AM05 gives Au3In4Sn2 intermetallic (#164) a density of states within about 0.4 eV of the Fermi level of 0.369 states/eV per atom.
HSE12 predicts that a (11-20)-oriented surface of titanium vanadium molybdenum nitride (TiVMo2N4) (#187) (t_film = 7.0 Å) has a density of states within about 0.2 eV of the Fermi level of 0.264 states/eV per atom.
As measured, W (Im-3m) has a mean surface energy of 2.9 J/m² (crystal-vapor). MACE-MPA-0 (machine-learned potential) predicts that the A15 W (110) surface (t_film = 15.1 Å) has a surface energy of 3.42 J/m².
LDA gives Al2GaPAs2 (#156) a theoretical widest gap near the Fermi level of 1.061 eV and a theoretical gap between filled and empty levels of 1.061 eV.
vdW-DF predicts that the (100) surface of VRh (Cmmm) (11.5 Å film) has a work function of 4.19 eV.
LDA predicts that a 2D sheet of 1T-NbTe2 (#164) (4 monolayers) has a cleavage energy of 0.29 J/m².
r2SCAN+D3(BJ) predicts that ordered W0.5Mo0.5S1.5Te0.5 (#8) has a mean spacing of the layers of 6.522 Å.
HSE06 predicts that SnHgCu2SeS3 (#8) has a theoretical band gap of 0.66 eV.
PBEsol predicts that a Hg-for-Al substitution in AlGa2AsSe3 (#8) (site fraction 1/6) has a substitution energy of 1.66 eV.
rMS-RPBEl predicts that a neutral As vacancy (site 1 of 2) in In3N2As (#8) (calculated in a cell of 36 atoms) has a density of states within about 0.4 eV of the Fermi level of 0.115 states/eV per atom.
PBEsol predicts that a Pb-for-Pt substitution in Cr3Si-type PtV3 (site fraction 1/8) has a density of states within about 0.4 eV of the Fermi level of 1.183 states/eV per atom.
r2SCAN+SOC predicts that neutral Ar in an interstitial position in Sr2Rh4AgSn3 intermetallic (#115) (30-atom cell, μ_i = μ_i(pure element)) (remark: doubtful: it includes the strain energy of another functional's geometry) has a formation energy of 4.76 eV.